CaMgCo4 in F-43m, +0.75% uniaxial strain along [001] by DFT (PBEsol) => net magnetic moment 0.92 μB per atom
zinc-blende cadmium selenide in F-43m by SCAN+rVV10 => theoretical smallest direct gap 0.916 eV [observed: band gap 1.7 eV (zincblende, 300 K)]
Pb2CaB6O12 in R-3, -0.75% biaxial strain in the (0001) plane by HSE06 hybrid DFT => theoretical band gap 5.59 eV
NbOs3 in Pm-3m by PBEsol+DMFT => largest lasting moment of a d shell in the paramagnet 0.056 μB, largest instantaneous moment of a d shell 1.690 μB, mass enhancement of the quasiparticles 1.010
RhInCu2 in Pmm2 by PET-OMAD-S (machine-learned potential) => volume 14.2 Å³ per atom
HgO in R3m, on the lattice of CdO by DFT-LDA => density of states within about 0.2 eV of the Fermi level 0.121 states/eV per atom
CuAl3As2Se2 in P-4m2 by HSE06 hybrid DFT => mean electron effective mass 0.40 electron masses
MgLaNi2Sn2 in P-3m1 by r2SCAN meta-GGA => volume 20.6 Å³ per atom